Computed values

ThAlNaO4 (No. 62) by HSE06 => calculated direct gap Eg^dir 5.44 eV, calculated band gap with SOC 5.17 eV, density 5.66 g/cc, energy relative to competing phases 113 meV per atom
InCd2AsTe2 (No. 31) by HSE06 => calculated direct gap Eg^dir 0.94 eV, calculated band gap with SOC 0.71 eV